Simulation summary

With ωB97M-V//PBE0-D3(BJ), we obtain for the gas-phase reaction [Bi(OSiMe3)3]2 → 2 Bi(OSiMe3)3 (remark: not checked against measurements) a dissociation enthalpy at 298 K of 101.5 kJ/mol, a Gibbs energy of reaction at 298 K and 1 bar of 31 kJ/mol, a Gibbs energy of reaction at 500 K and 1 bar of -19 kJ/mol and a Gibbs energy of reaction at 700 K and 1 bar of -69 kJ/mol.
Calculations on the gas-phase reaction Ru2Cl4(CO)6 → 2 RuCl2(CO)3 with optB88-vdW//PBE0-D3(BJ) (remark: not checked against measurements) yield a dissociation enthalpy at 298 K of 183.1 kJ/mol.